DFT results

Q: What does DFT (r2SCAN) give for CoRu₄V₅ (P4/mmm)?
A: The volume per atom is 13 Å³/atom.

Q: What does DFT (r2SCAN) give for TaNbVN3 (P3m1) (+1% biaxial strain in the (0001) plane)?
A: The volume per atom is 10 Å³/atom.

Task: estimate the rVV10 result for Pb7SiC4 (P3m1) (at 8 GPa).
Answer: volume per atom 22 Å³/atom

Q: What does SevenNet-0 (machine-learned potential) give for Ti4Ru2Fe4Ir2Zn3Ga (Fmm2) (at 2 GPa)?
A: The volume per atom is 13 Å³/atom.